Simulation summary

r2SCAN+rVV10 gives a bilayer of WSiGeN4 (N-Ge-N-W-N-Si-N from the bottom) on WSi2N4 sliding from AbBcBbA BaAcAaB to AbBcBbA CbBaBbC stacking (stacking sequence read from the bottom up, capital letters denote anions, lattice-matched by strain) (remark: not checked against measurements) an interlayer binding energy (in AbBcBbA BaAcAaB stacking) of 30.00 meV/Å², a sliding barrier (out of AbBcBbA BaAcAaB stacking) of 40.94 meV per unit cell, a sliding barrier per area (out of AbBcBbA BaAcAaB stacking) of 5.548 meV/Å², a sliding barrier (out of AbBcBbA CbBaBbC stacking) of 1.30 meV per unit cell and a peak interlayer shear stress (out of AbBcBbA BaAcAaB stacking) of 1185 MPa.
DFT (LDA) predicts that a SnSSe (Se-Sn-S from the bottom) on HfSe$_{2}$ bilayer as its top layer slides from the AbC AbC into the AbC BcA stacking (stacking sequence read from the bottom up, capital letters denote anions, lattice-matched by strain) (remark: not checked against measurements; the LDA lacks long-range dispersion) has an E$_{bind}$ in the AbC AbC stacking of 13.06 meV/Å².
optB86b-vdW gives a bilayer of α-In2Se3-type Al2Se3 (fourfold side up) on α-In2Se3-type Al2Se3 (fourfold side down) sliding from AbBcA BcAaB to AbBcA CaBbC stacking (sites lettered from the bottom, anions in capitals) (remark: not checked against measurements; sensitive to the choice of valence shells) an interlayer binding energy (in AbBcA BcAaB stacking) of 20.28 meV/Å² and a peak interlayer shear stress (out of AbBcA BcAaB stacking) of 349 MPa.
rev-vdW-DF2 predicts that the HfSSe/HfS$_{2}$ heterobilayer (HfSSe on top, ordered S-Hf-Se from the bottom) under interlayer sliding from AbC AcB to AbC BaC stacking (stacking sequence read from the bottom up, capital letters denote anions, lattice-matched by strain) (remark: not checked against measurements; sensitive to the choice of valence shells) has a binding energy between the layers in the AbC BaC stacking of 17.77 meV/Å², a sliding barrier out of AbC BaC stacking of 12.50 meV per unit cell, a ΔE$_{b}$/A for sliding out of AbC BaC stacking of 1.086 meV/Å², a sliding barrier out of AbC AcB stacking of 11.14 meV per unit cell and a theoretical interlayer shear strength, sliding out of AbC BaC stacking of 254 MPa.
r2SCAN+rVV10 gives a 6-layer stack of WS$_{2}$ in AbA BcB AbA BcB CaC AbA stacking (stacking notation starts at the bottom, capitals mark anions) (remark: not checked against measurements) an interlayer binding energy E$_{b}$ per interface of 22.39 meV/Å².
optB86b-vdW gives a 4-layer stack of H-MoTe2 in AbA CaC AcA CaC stacking (stacking notation starts at the bottom, capitals mark anions) (remark: not checked against measurements; sensitive to the choice of valence shells) an interlayer binding energy E$_{b}$ per interface of 25.71 meV/Å².
DFT (LDA) predicts that the AbbA BccB-to-AbbA CaaC sliding path of the S-Ga-Ga-Se-Se-Ga-Ga-S (bottom to top) Ga$_{2}$SSe bilayer of GaSe-type layers (stacking notation starts at the bottom, capitals mark anions) (remark: not checked against measurements; the LDA lacks long-range dispersion) has an interlayer cohesive energy of 8.80 meV/Å².
rev-vdW-DF2 gives a bilayer of SnSSe (Se-Sn-S from the bottom) on ZrSe2 sliding from AbC AbC to AbC BcA stacking (sites lettered from the bottom, anions in capitals, strained to a common lattice) (remark: not checked against measurements; sensitive to the choice of valence shells) an E$_{bind}$ in the AbC AbC stacking of 19.58 meV/Å², an interlayer sliding barrier out of the AbC AbC stacking of 27.20 meV per unit cell, a sliding barrier per unit area out of AbC AbC stacking of 2.218 meV/Å², an interlayer slip barrier from AbC BcA stacking of 6.40 meV per unit cell and a maximum interlayer shear stress for sliding out of AbC AbC stacking of 423 MPa.
optB86b-vdW predicts that an antiparallel bilayer of GaSe-type AlTe sliding from AbbA BaaB to AbbA CbbC stacking (sites lettered from the bottom, anions in capitals) (remark: not checked against measurements; sensitive to the choice of valence shells) has an interlayer binding energy (in AbbA CbbC stacking) of 18.03 meV/Å², a ΔE$_{slide}$ from AbbA CbbC stacking of 18.19 meV per unit cell, a sliding barrier per area (out of AbbA CbbC stacking) of 1.262 meV/Å², a ΔE$_{slide}$ out of AbbA BaaB stacking of 17.73 meV per unit cell and a peak interlayer shear stress (out of AbbA CbbC stacking) of 278 MPa.
optB86b-vdW predicts that monolayer HfSe2 on a polar monolayer of α-In2Se3-type Al2Se3 (1×1 on 1×1 cells, the polar layer strained to fit, the polar layer's dipole towards HfSe2, which lies on its fourfold side) (remark: not checked against measurements; rough, as the gap is nearly or fully closed; sensitive to the choice of valence shells) has an interlayer cohesive energy of 21.42 meV/Å² and an interlayer spacing d (between the facing atomic planes) of 3.130 Å.
rev-vdW-DF2 gives a 4-layer stack of BN in Ab Ca Ab Bc stacking (stacking notation starts at the bottom, capitals mark anions) (remark: not checked against measurements; this method probably binds layers somewhat too strongly) an interlayer binding energy E$_{b}$ per interface of 21.15 meV/Å².
rev-vdW-DF2 gives a 4-layer MoSe$_{2}$ slab with stacking order AbA-CaC-AbA-BcB (stacking notation starts at the bottom, capitals mark anions) (remark: not checked against measurements; sensitive to the choice of valence shells) an interlayer binding energy E$_{b}$ per interface of 22.60 meV/Å².